When La2CoInSn (P4/mmm) is calculated with DFT-r2SCAN, the D(EF) with spin-orbit interaction is 0.59 per eV per atom.

We ran DFT-r2SCAN on hexagonal Au1 Cu1 Sb3 (P-6c2, No. 188) and found that its D(EF) with spin-orbit interaction is 0.41 per eV per atom.

We ran DFT-r2SCAN on orthorhombic Au1 Cs4 F1 (Cmcm, No. 63) and found that its D(EF) with spin-orbit interaction is 0.48 per eV per atom.

When Ni6IrCu2 (C2/m) is calculated with DFT-r2SCAN, the D(EF) with spin-orbit interaction is 1.12 per eV per atom and the spin-orbit-corrected cohesive energy E_coh is 4.51 eV atom⁻¹.

When Sr3Pt5Al6 (Pmmn) is calculated with DFT-r2SCAN, the D(EF) with spin-orbit interaction is 0.48 per eV per atom.

When TaNbSe3 (P21/m) is calculated with DFT-r2SCAN, the D(EF) with spin-orbit interaction is 0.32 per eV per atom.

We ran DFT-r2SCAN on monoclinic Au4 La3 Zn2 (C2/m, No. 12) and found that its D(EF) with spin-orbit interaction is 0.68 per eV per atom.

We ran DFT-r2SCAN on tetragonal Nb5 Ta2 W1 (I4/mmm, No. 139) and found that its D(EF) with spin-orbit interaction is 1.21 per eV per atom and its spin-orbit-corrected cohesive energy E_coh is 6.81 eV atom⁻¹.

We ran DFT-r2SCAN on triclinic Ir2 Ni5 V2 (P-1, No. 2) and found that its D(EF) with spin-orbit interaction is 0.99 per eV per atom and its spin-orbit-corrected cohesive energy E_coh is 5.20 eV atom⁻¹.

We ran DFT-r2SCAN on trigonal C2 Hf1 Sn2 Ti3 (P3m1, No. 156) and found that its D(EF) with spin-orbit interaction is 0.44 per eV per atom.

When orthorhombic Ge1 Ir3 Y4 (Pmm2, No. 25) is calculated with DFT-r2SCAN, the D(EF) with spin-orbit interaction is 0.51 per eV per atom.

When orthorhombic B4 Pu1 Re1 (Pbam, No. 55) is calculated with DFT-r2SCAN, the D(EF) with spin-orbit interaction is 0.41 per eV per atom.

We ran DFT-r2SCAN on orthorhombic La1 Pt2 Sr1 (Amm2, No. 38) and found that its D(EF) with spin-orbit interaction is 0.54 per eV per atom.

When PtPS4 (P-1) is calculated with r2SCAN+rVV10, the D(EF) with spin-orbit interaction is 0.60 per eV per atom and the spin-orbit-corrected cohesive energy E_coh is 3.77 eV atom⁻¹.

When tetragonal Bi1 Pd5 Si1 (P4/mmm, No. 123) is calculated with DFT-r2SCAN, the D(EF) with spin-orbit interaction is 0.40 per eV per atom.

When tetragonal Pt12 Sc3 V1 (P4/mmm, No. 123) is calculated with DFT-r2SCAN, the D(EF) with spin-orbit interaction is 0.66 per eV per atom and the spin-orbit-corrected cohesive energy E_coh is 5.85 eV atom⁻¹.

We ran DFT-r2SCAN on Mn3Pt12Si (P4/mmm) and found that its D(EF) with spin-orbit interaction is 0.70 per eV per atom and its spin-orbit-corrected cohesive energy E_coh is 5.20 eV atom⁻¹.

We ran DFT-r2SCAN on cubic Hf4 Rh7 Sn6 (Im-3m, No. 229) and found that its D(EF) with spin-orbit interaction is 0.40 per eV per atom.

We ran r2SCAN+rVV10 on La6AsP2Te3 (C2/m) and found that its D(EF) with spin-orbit interaction is 0.43 per eV per atom.

When tetragonal In3 Sn1 Te4 (I4/mmm, No. 139) is calculated with r2SCAN+rVV10, the D(EF) with spin-orbit interaction is 0.40 per eV per atom.

We ran DFT-r2SCAN on monoclinic Cr1 Na2 S6 Sb2 (C2/m, No. 12) and found that its D(EF) with spin-orbit interaction is 0.31 per eV per atom.

When tetragonal Au1 Ge1 Pd2 Sr1 (P4/nmm, No. 129) is calculated with DFT-r2SCAN, the D(EF) with spin-orbit interaction is 0.39 per eV per atom.

When tetragonal Rh6 Sn1 W1 (P4/mmm, No. 123) is calculated with DFT-r2SCAN, the D(EF) with spin-orbit interaction is 0.56 per eV per atom.

We ran DFT-r2SCAN on tetragonal Ga1 S2 Sn1 (I4/mcm, No. 140) and found that its D(EF) with spin-orbit interaction is 0.27 per eV per atom.